Calculated properties

HfZrSiGeO8 (I-4m2) / DFT (PBEsol) / atomic volume: 11.3 Å³/atom